{"compound": "amorphous Ga-Zn oxide (Ga:Zn = 2:1)", "system": "O atom (bonded to 2 Ga and 1 Zn; 2.93 Å from the defect) at interstitial H (charge +1; as a hydroxyl; nearest metals Ga at 2.4 Å, Zn at 2.5 Å, Ga at 2.5 Å, Ga at 2.6 Å and Zn at 3.3 Å)", "method": "DFT (r2SCAN)", "remark": "not checked against measurements; a learned potential made the glass; without the cell's charged background, about 0.2 eV higher per unit of positive charge; with the core hole its sign may differ", "initial-state oxygen 1s core-electron binding energy minus its mean value in the film without defects [eV]": 0.44, "initial-state O 1s core-level binding energy shift relative to the same atom in the defect-free structure [eV]": 0.34}
{"compound": "single oxygen adatom on a bare TaC(100) surface", "method": "r2SCAN+rVV10", "shortest distance to an Ta atom at the transition state of the lowest-barrier hop [angstrom]": 1.88, "h_TS of the easiest hop (zero at the clean surface's outermost atom) [angstrom]": 1.51, "Bader charge at the saddle point of the lowest-barrier hop [e]": -1.09, "abs(μ_spin) on the adatom (Hirshfeld, easiest-hop saddle) [μ_B]": 0.00}
{"compound": "fluorinated α-Al₂O₃(0001), 15.3 F nm⁻² in bridging sites", "system": "recoil ejection of Al from the surface, kick along the outward normal to the Al atom, which has 6 Al-O bonds to the surface and lies 2.89 Å below the highest atom, 1.37 nm² cell at 0 K, one trajectory after a recoil of 16.96 eV, the departing fragment being the kicked atoms with any ligands that hung on them, less any that have broken away", "method": "r2SCAN molecular dynamics", "magnetic moment within the departing fragment's atomic spheres at 50.58 fs [μ_B]": 0.00, "magnetic moment within the departing fragment's atomic spheres at 80.56 fs [μ_B]": 0.00, "magnetic moment within the departing fragment's atomic spheres at 107.56 fs [μ_B]": 0.00, "magnetic moment within the departing fragment's atomic spheres at 128.56 fs [μ_B]": 0.00, "magnetic moment within the departing fragment's atomic spheres at 143.55 fs [μ_B]": 0.00}
{"compound": "OH-functionalized 4H-SiC(0001) with one group per top-layer Si atom", "system": "band of the bend of OH bonded to Si (mixed with the symmetric N-C stretch of CH3 bonded to N; the 3rd highest in wavenumber of 4 such; one mode per cell) at the reacting site after the step O-H* + Hf(NMe2)4 → O-Hf(NMe2)3* + HNMe2, simulation cell of 1.0 nm²", "method": "rev-vdW-DF2", "remark": "an idealized termination; the product may have lower forms", "harmonic frequency [1/cm]": 942}
{"compound": "amorphous In-Ga-Zn oxide (In:Ga:Zn = 1:2:1)", "system": "O atom (bonded to 1 In and 2 Ga at 1.81 to 2.08 Å), defect-free, quenched sample 6", "method": "r2SCAN with semicore states", "remark": "such values missed their lab check; a learned potential made the glass", "¹⁷O QCC (C_Q) [MHz]": 4.86}
{"compound": "gas-phase dissociative electron attachment e⁻ + InMe2(iPr-amd) → InMe2 + iPr-amd⁻", "system": "iPr-amd: N,N'-diisopropylacetamidinato", "method": "B2GP-PLYP-D3(BJ)//ωB97X-D3(BJ)", "remark": "not checked against measurements", "thermodynamic threshold energy at 0 K [eV]": 1.94}
{"compound": "HfO₂", "space_group": "P4₂/nmc", "system": "decohesion between adjacent (100) planes, tetragonal phase, cleaved across a 1.79 Å interplanar gap, both faces terminated by mixed Hf and O layers", "method": "DFT (r2SCAN)", "remark": "on a k-mesh that may miss the band edges", "calculated bandgap at a rigid opening displacement of 0.15 Å [eV]": 5.05, "calculated bandgap at a rigid opening displacement of 0.3 Å [eV]": 4.81, "calculated bandgap at a rigid opening displacement of 0.45 Å [eV]": 4.58, "calculated bandgap at a rigid opening displacement of 0.6 Å [eV]": 4.38, "calculated bandgap at a rigid opening displacement of 0.8 Å [eV]": 4.16, "calculated bandgap at a rigid opening displacement of 1.05 Å [eV]": 3.96}
{"compound": "MoC", "space_group": "P6̄m2", "system": "Ir diffusing by the vacancy mechanism, on the Mo sublattice, in a pair with one Mo vacancy", "method": "DFT (r2SCAN)", "remark": "not checked against measurements; activation energies built on it missed their lab check", "migration energy along [001] [eV]": 3.52, "upper bound on the migration barrier for three-dimensional diffusion [eV]": 3.85, "energy of the highest solute–vacancy exchange transition state above the lowest-energy solute–vacancy pair [eV]": 1.82}
{"compound": "amorphous indium gallium zinc oxide with an atomic ratio of In:Ga:Zn = 3:2:1", "system": "In atom (bonded to 6 O; 2.56 Å from the defect) at interstitial H (charge -1; as a hydroxyl; nearest metals In at 2.6 Å, Ga at 2.6 Å, In at 2.6 Å, In at 2.6 Å and Ga at 2.9 Å)", "method": "DFT (r2SCAN)", "remark": "such values missed their lab check, which had only other elements; a learned potential made the glass; it may ionize in a larger cell; metals trap two of the electrons, and in HSE06 such forms are almost never as stable as charge +1", "¹¹⁵In NMR quadrupolar coupling parameter C_Q [MHz]": 234, "electric field gradient asymmetry parameter": 0.13}
{"compound": "gas-phase dissociative electron attachment e⁻ + WCl5(OtBu) → WCl5 + OtBu⁻", "method": "PBE0-D3(BJ)//ωB97X-D3(BJ)", "remark": "not checked against measurements", "thermodynamic threshold energy at 0 K [eV]": 1.27}
{"compound": "tetragonal TiSrO₃", "space_group": "I4/mcm", "system": "Cu_{Ti}, spin magnetic moments of 1 and 0 μB in charge states +2 and +1, respectively", "method": "DD-r2SCAN", "remark": "a lower electronic state was found; depends on the cell's size; may include a distortion of the host itself; from an extrapolated curve; such values missed their lab check", "relaxation energy in charge state +2, from the equilibrium geometry of charge state +1 [eV]": 1.10, "Huang-Rhys parameter for charge state +2, from the relaxed geometry of charge state +1": 30}
{"compound": "amorphous indium gallium oxide with an atomic In:Ga ratio of 1:5", "system": "O atom (bonded to 1 In and 2 Ga; 3.51 Å from the defect) at interstitial H (charge -1; as a hydroxyl; nearest metals Ga at 2.2 Å, Ga at 2.4 Å, In at 2.7 Å, In at 3.0 Å and Ga at 3.2 Å)", "method": "HSE06 on r2SCAN geometries", "remark": "such values missed their lab check; a learned potential made the glass; metals trap two of the electrons, and in HSE06 such forms are almost never as stable as charge +1; includes a lasting rearrangement of the glass", "¹⁷O QCC (C_Q) [MHz]": 3.60}